Computed values

PdCu6 (R-3m), neutral Pd vacancy, 28-atom cell, Cu-rich by DFT (r2SCAN) -> formation energy 1.1 eV
CaNiPt3O8 (R-3m), point defect V_O^0 (next to 1 Ni and 2 Pt), 26-site supercell, all Δμ = 0 relative to the elemental phases by hybrid DFT (HSE06) -> formation energy 2.7 eV
Ti5Ir6Zn (C2/m), point defect Zn_Ti^0 (site 3 of 3), 24-site supercell, all Δμ = 0 relative to the elemental phases by SevenNet-l3i5 (machine-learned potential) -> formation energy 0.6 eV
PtAu5Cu6 (Immm), point defect V_Cu^0 (next to 6 Au, 4 Cu and 2 Pt), 36-site supercell, all Δμ = 0 relative to the elemental phases by hybrid DFT (HSE06) (remark: doubtful: it includes the strain energy of another functional's geometry) -> formation energy 0.9 eV
Y2Cu2Ga (C2/m), neutral Y interstitial, 35-atom cell, from the pure elements by hybrid DFT (HSE06) (remark: doubtful: it includes the strain energy of another functional's geometry) -> formation energy 3.4 eV
CdZn3S2Te2 (Pm), point defect Cd_i^0, 32-site supercell, all Δμ = 0 relative to the elemental phases by DFT (PBEsol) -> formation energy 2.3 eV
Ir2PdSi2 (P4/mbm), neutral Pd vacancy, 40-atom cell, from the pure elements by DFT (r2SCAN) -> formation energy 0.6 eV
Mg7CuO8 (P4/mmm), point defect V_Mg^0 (site 1 of 4), 32-site supercell, all Δμ = 0 relative to the elemental phases by DFT (PBEsol) (remark: doubtful: a missing or small moment may come from starting with too little spin, or none) -> formation energy 5.4 eV
Mg4La2RhAg (Amm2), neutral Ag interstitial, 32-atom cell, from the pure elements by hybrid DFT (HSE06) (remark: doubtful: it includes the strain energy of another functional's geometry) -> formation energy 0.5 eV
Ag4Sn3Se8 (R-3m), neutral Se vacancy (4-fold site), 30-atom cell, from the pure elements by DFT (PBEsol) -> formation energy 2.1 eV
Ca5SbP2 (I4/mcm), point defect Ca_i^0, 32-site supercell, all Δμ = 0 relative to the elemental phases by DFT-LDA (remark: doubtful: it includes the strain energy of another functional's geometry) -> formation energy 1.8 eV
YAu5 (F-43m), point defect V_Y^0, 24-site supercell, μ_Y at the Y-rich limit by r²SCAN+SOC (remark: doubtful: it includes the strain energy of another functional's geometry) -> formation energy 3.7 eV
La5In3 (C2/c), point defect La_In^0 (next to 2 In and 8 La), 32-site supercell, μ_La at the La-rich limit by DFT (r2SCAN) -> formation energy -0.1 eV
Sc2GeSe (R-3m), neutral B interstitial, 28-atom cell, from the pure elements by TM (remark: doubtful: it includes the strain energy of another functional's geometry) -> formation energy 0.7 eV
In2Al2AsSb3 (P-4m2), neutral Sb-on-In antisite, 32-atom cell, from the pure elements by MACE-MPA-0 (machine-learned potential) -> formation energy 0.9 eV
CuNi2GeO6 (R3), point defect V_O^0 (site 2 of 2), 40-site supercell, all Δμ = 0 relative to the elemental phases by DFT (PBEsol) (remark: doubtful) -> formation energy 2.0 eV
Ca6ZnGa (I4/mmm), point defect V_Zn^0, 32-site supercell, all Δμ = 0 relative to the elemental phases by DFT (PBEsol) (remark: doubtful: it relaxed to a cell whose proportions differ from the given one's by over 8%) -> formation energy 0.8 eV
TaNb3Co6Cu2 (Cm), point defect Ta_Nb^0 (next to 10 Co, 2 Cu, 3 Nb and 1 Ta), 36-site supercell, all Δμ = 0 relative to the elemental phases by DFT (PBEsol) -> formation energy -0.2 eV
Na2AgPO4 (I-42m), point defect Na_Ag^0, 32-site supercell, all Δμ = 0 relative to the elemental phases by PET-OMat-S (machine-learned potential) -> formation energy -2.8 eV
ZrTi3C2Se2 (P3m1), point defect V_Ti^0 (site 2 of 3), 32-site supercell, all Δμ = 0 relative to the elemental phases by r²SCAN+D3(BJ) -> formation energy 4.5 eV
Cs5KBi2 (P-6m2), point defect V_Cs^0 (next to 4 Bi and 7 Cs), 32-site supercell, all Δμ = 0 relative to the elemental phases by r²SCAN+D4 -> formation energy 1.0 eV
YScN2 (C2), neutral Y-on-Sc antisite (site 1 of 3), 36-atom cell, from the pure elements by hybrid DFT (HSE06) (remark: doubtful: it includes the strain energy of another functional's geometry) -> formation energy 0.5 eV
Ti4SnSiN2 (P-6m2), neutral Sn-on-Ti antisite (site 2 of 2), 32-atom cell, from the pure elements by optPBE-vdW (remark: doubtful: it includes the strain energy of another functional's geometry) -> formation energy 5.6 eV
Ru5CoAl6 (P4/mmm), point defect N_i^0, 24-site supercell, all Δμ = 0 relative to the elemental phases by DFT (PBEsol) -> formation energy 0.5 eV